Ga4PAs3 [#215]; PBEsol; volume 22.0 Å³/atom